Simulation summary

Within r2SCAN on HSE06 geometries, a pair made of a missing nitrogen atom and a scandium substitutional on aluminum in w-AlN (charge -1, spin 1, about Cs symmetry, nucleus: Sc with 3 N at 2.11 to 2.16 Å, part of the defect and with the most spin) (remark: transition-metal guests' couplings missed their lab check; the orbital term is left out, and may be large) is found to have a Fermi contact hyperfine coupling of ⁴⁵Sc of 49.9 MHz and a (A∥ − a_iso)/2 for the ⁴⁵Sc nucleus of 5.05 MHz.